Q: What does rev-vdW-DF2 give for Co(iPr-dad)2 adsorbed on Si-terminated CoSi2(111) precovered with 0.7 iPr-dad per nm² (1.49 nm² cell, iPr-dad: 1,4-diisopropyl-1,4-diazabutadiene)?
A: The net Bader charge of the adsorbate is 0.13 e, the work function change upon adsorption, ΔΦ is -0.51 eV and the wavenumber of the stiffest harmonic adsorbate mode is 3071 1/cm.

Q: What does r²SCAN ΔSCF on r²SCAN+rVV10 geometries give for a Co atom (in CoHO2; bonded to O, and to 2 O of the surface) of the adsorbed product of the step O-Co(C5H5)* + H2O2 → O-Co(OOH)* + CpH (earlier: CoCp2 binds at O-H and loses Cp as CpH) on α-cristobalite SiO2(101) with 4.9 single silanols per nm² (coverage 0.61 per nm²) (remark: its lab check passed, but had no case like this; its calibration, in a metal, may not carry over; the product may have lower forms; less sure, as electrons probably drifted into a level that the hole pulls down; about the mean of a spin-split line; functionals disagree widely; less sure for a transition metal in a compound)?
A: The Co 2p3/2 BE (vs. E$_{vac}$ of the adsorbate-free surface, one-point calibration to experiment) is 787.03 eV.

Task: estimate the r2SCAN meta-GGA result for C on N's site with added H near the interface of pseudomorphic Al0.25Ga0.75N on GaN(0001) (d = 4.2 Å into GaN, interface 1: Ga-polar GaN(0001)/Al$_{0.25}$Ga$_{0.75}$N) (remark: one site in one model; the passivant doesn't stay bonded at the defect; not checked against measurements).
Answer: binding energy E$_{b}$ referenced to an isolated H atom, positive for a bound state, with the defect charge unchanged at +1 2.63 eV

Q: What does HSE06 hybrid DFT give for interstitial H near the interface of SiO2 on Si0.5Ge0.5(001) strained to Si (1.1 Å into the amorphous SiO2 from interface 2, bonded to 2 Si at charge +1, bonded to 1 Si at charge -1) (remark: one site in one model; shallow levels aren't counted; its rebonding leaves an atom further out short of a bond; its depth differs with its charge)?
A: The charge state with minimum formation energy at the Si$_{0.5}$Ge$_{0.5}$ VBM is 1 e and the most stable defect charge when the Fermi energy is at the bottom of the Si$_{0.5}$Ge$_{0.5}$ conduction band is -1 e.